Simulation summary

Within HSE06, the (010) face of Bi$_{2}$Pb$_{2}$RbCs (#44) (film thickness 14.0 Å) is found to have a surface energy σ of 0.12 J/m^2.
Within r²SCAN+D3(BJ), a nanosheet of Hf$_{3}$S$_{4}$Te$_{2}$ (#12) (number of layers: 1) is found to have a mean NN distance of 2.599 Å, a vertical distance between the top and bottom atoms of 3.803 Å, a lattice parameter a of 3.714 Å and a cell parameter along the b axis of 19.43 Å.
A S atom occupying an O lattice site in In$_{2}$Ba$_{4}$O (#11) (1 out of 4) was studied in SevenNet-l3i5 (machine-learned potential), where its ΔE$_{sub}$ equals 1.84 eV.
Within r2SCAN, Hf substituting for Ir in NbIr3 (Pm-3m) (1 in 24) is found to have a lattice parameter a of 3.919 Å, an average distance from the impurity site to the 12 nearest atoms of 2.820 Å and a volume change per atom of 1.490 %.
Bi$_{3}$SbS$_{2}$Se$_{4}$ (#6) was studied in rVV10, where its effective mass of electrons equals 0.18 mₑ.
InSbSnS (R3m) was studied in PET-MAD-S 1.6 (machine-learned potential), where its E$_{form}$ equals -0.23 eV/atom.
Within r²SCAN+rVV10, the (110) face of Zn$_{2}$OS (#122) (film thickness 3.5 Å) is found to have a calculated energy band gap of 3.05 eV. In the lab, ZnO0.5S0.5 (alloy) shows a band gap of 2.6 eV (films by pulsed laser deposition and ALD).
A neutral In vacancy (next to 3 As and 1 P) in Ga$_{4}$In$_{3}$P$_{4}$As$_{3}$ (#160) (relative to the pure elements, supercell of 42 atoms) was studied in r²SCAN+rVV10, where its defect formation energy equals 3.03 eV.
The (100) face of In$_{2}$AgAsSe$_{2}$ (#119) (film thickness 10.7 Å) was studied in PBEsol, where its work function φ equals 4.72 eV.
A neutral Sc vacancy (site 2 of 2) in BiSc$_{2}$LiO$_{6}$ (#146) (relative to the pure elements, supercell of 40 atoms) was studied in PBEsol, where its defect formation energy equals 12.95 eV.
Neutral interstitial Fe in Fe$_{2}$Ba$_{2}$OSe$_{2}$F$_{2}$ (#139) (36-atom supercell) was studied in HSE06, where its mean density of states in a window of roughly ±0.4 eV centred on E$_{F}$ equals 0.043 states/eV per atom, its near-E$_{F}$ spin polarization equals -99.95 %, its net spin magnetic moment per cell equals 34 μB and its highest spin moment of any atom equals 3.450 μB.
The (110) surface of Hf2InB2 (Cmmm) (12.1 Å film) was studied in r2SCAN, where its mean NN distance equals 2.269 Å, its vertical distance between the film's topmost and bottommost nuclei equals 11.18 Å and its shortest nearest-neighbor distance equals 1.703 Å.
Within HSE06, Te substituting for As (site 6 of 6) in GaAl3B2As6 (P3m1) (1 in 18) is found to have a calculated largest eigenvalue gap in the neighborhood of the Fermi level of 1.018 eV and a calculated occupied-unoccupied gap of 0.000 eV.
Within LDA, MnHf$_{6}$AsP (#174) is found to have a mean density of states in a window of roughly ±0.4 eV centred on E$_{F}$ of 0.839 states/eV per atom, a near-E$_{F}$ spin polarization of -0.12 % and a highest spin moment of any atom of 0.225 μB.
Within HISS+SOC, the (001) surface of PtS2 (Fd-3m) (12.5 Å film) is found to have a calculated energy band gap of 1.26 eV. As measured, bulk PtS2 (P-3m1) has a band gap of 0.95 eV (layer-type structure).
A W atom occupying a Nb lattice site (site 2 of 2) in Nb$_{2}$TaN$_{3}$ (#44) (1 out of 8) was studied in LDA, where its mean density of states in a window of roughly ±0.4 eV centred on E$_{F}$ equals 0.108 states/eV per atom.